DFT results

formula, space group, method, result
Al4Co6TaZr, Pmm2, PET-OMat-S (machine-learned potential), GH 68.99 GPa; polycrystalline Young's modulus (Hill) 181.3 GPa
Al4TeSe2S, R3m, PET-MAD-S 1.6+D3(BJ) (machine-learned potential), GH 17.79 GPa; polycrystalline Young's modulus (Hill) 44.31 GPa; C11 92.62 GPa; C12 24.20 GPa; C13 10.02 GPa; C33 30.20 GPa
AlO6Sc3, R3, MACE-MPA-0 (machine-learned potential), GH 89.81 GPa; polycrystalline Young's modulus (Hill) 230.6 GPa; C11 320.8 GPa; C12 142.5 GPa; C13 104.3 GPa; C33 270.1 GPa
BaGeO6SrZr, F-43m, MACE-MPA-0 (machine-learned potential), GH 92.79 GPa; polycrystalline Young's modulus (Hill) 231.7 GPa; C11 271.1 GPa; C12 94.47 GPa; C44 95.91 GPa; Poisson's ratio νH in the Hill approximation 0.248